Computed values

When MoO2Cl2 adsorbed on a full inhibitor layer of p-toluidine (bound by toluidine → C7H8N* + ½ H2; 5.6 per nm²) on clean TiN(100) surface (supercell area of 1.78 nm²) is calculated with optB88-vdW//r²SCAN+rVV10 (remark: not checked against measurements), the molecular adsorption energy (negative if bound) is -0.59 eV.
When the reaction O-H* + Mo(NMe2)4 → O-Mo(NMe2)3* + HNMe2 (Mo(NMe2)4 = tetrakis(dimethylamido)molybdenum) on a-HfO2 with an OH site density of 6.7 sites/nm² (1.19 nm² supercell, gas pressure 10 Pa) is calculated with transition-state theory on ωB97M-V//r²SCAN+rVV10 (remark: r2SCAN+rVV10 missed its lab check on sticking probabilities; a spin crossing wasn't calculated; its electronic state is in doubt; one patch of a glass that a learned potential made; the path was followed in a higher electronic state), the log10(k_−1/s⁻¹) for the reverse step at 250 °C is 4.4 and the log10 of the fraction of impinging molecules that react at 250 °C is 0.0.
We ran transition-state theory on rev-vdW-DF2//r²SCAN+rVV10 on bis(cyclopentadienyl)nickel adsorbed on amorphous Si3N4 with surface densities of 4.3 NH2 and 4.3 NH per nm² (1.16 nm² supercell, gas pressure 10 Pa) (remark: not checked against measurements; one patch of a glass that a learned potential made; the slab has a lower form) and found that its common logarithm of the fraction of sites occupied by the intact molecule at equilibrium at 250 °C, disregarding reactions is -7.3.
We ran transition-state theory on HSE06-D3(BJ)//r²SCAN+rVV10 on the reaction O-H* + RuCp2 → O-Ru(C5H5)* + CpH (RuCp2 = bis(cyclopentadienyl)ruthenium) on dried non-crystalline SiO2 featuring exposed, strained Si sites and free OH groups at an areal density of 1.4 nm⁻² (1.45 nm² supercell, gas pressure 10 Pa) (remark: not checked against measurements; one patch of a glass that a learned potential made; the slab has a lower form) and found that its Ea,des of the gaseous product at 250 °C (Arrhenius) is 1.36 eV and its log10 of the rate coefficient for desorption of the gaseous product in s⁻¹ at 250 °C is 5.4.
When MoCl5 adsorbed on a full inhibitor layer of aniline (bound by aniline → C6H6N* + ½ H2; 3.7 per nm²), less one molecule per cell, on bare Cu(110) (1.08 nm² cell, gas at 10 Pa) is calculated with transition-state theory on r²SCAN+rVV10 (remark: not checked against measurements; with estimated vibrations), the common logarithm of the fraction of sites occupied by the intact molecule at equilibrium at 400 °C, disregarding reactions is 0.0.
We ran transition-state theory on rev-vdW-DF2//r²SCAN+rVV10 on the reaction [C6H6N]* + Al(iBu)3 → iBu* + [C6H6N]Al(iBu)2* (Al(iBu)3 = triisobutylaluminium) at a full inhibitor layer of aniline (bound by aniline → C6H6N* + ½ H2; 1.9 per nm²) on clean ruthenium (0001) surface (1.57 nm² supercell, gas pressure 10 Pa) (remark: not checked against measurements; a higher saddle may lie on the way; an unconfirmed saddle; with estimated vibrations) and found that its log k (base 10, k in s⁻¹) for the surface reaction from the adsorbed state at 250 °C is 6.9.
When the reaction O-H* + InCp → O-In* + CpH (InCp = (cyclopentadienyl)indium) at a full inhibitor layer of (dimethylamino)trimethylsilane (bound by SiMe3(NMe2) + H* → SiC3H9* + C2H7N; 2.7 per nm²), less one molecule per cell, on a-Al2O3 with an OH site density of 7.2 sites/nm² (1.11 nm² supercell, gas pressure 10 Pa) is calculated with transition-state theory on HSE06-D3(BJ)//r²SCAN+rVV10 (remark: not checked against measurements; one patch of a glass that a learned potential made; the slab has a lower form; with estimated vibrations), the log10 of the net rate per site in s⁻¹ at 150 °C, for this reaction in the absence of competing ones is 2.0, the log10 of the net rate per site in s⁻¹ at 250 °C, for this reaction in the absence of competing ones is 1.7 and the log10 of the net rate per site in s⁻¹ at 350 °C, for this reaction in the absence of competing ones is 1.5.
We ran RPBE//r²SCAN+rVV10 on a full inhibitor layer of butanethiol (bound by BuSH → C4H9S* + ½ H2) on bare W(110) (1.48 nm² cell, 6.1 molecules per nm²) (remark: r2SCAN+rVV10 missed its lab check on layers' densities and losses) and found that its average energy change of the reaction per molecule is -1.00 eV.
When the reaction [C4H9S]* + Ta(NtBu)(NMe2)3 → NMe2* + [C4H9S]Ta(NtBu)(NMe2)2 (Ta(NtBu)(NMe2)3 = (tert-butylimido)tris(dimethylamido)tantalum) at a full inhibitor layer of butanethiol (bound by BuSH → C4H9S* + ½ H2; 5.9 per nm²) on clean molybdenum (110) surface (supercell area of 1.54 nm²) is calculated with optB88-vdW//r²SCAN+rVV10 (remark: not checked against measurements; a surface atom is drawn up, over an unknown barrier; an inhibitor lifts off the surface, over an unknown barrier; from a constrained structure, not a true saddle), the apparent activation energy relative to the separated reactants is 7.79 eV and the activation barrier from the adsorbed state is 8.64 eV.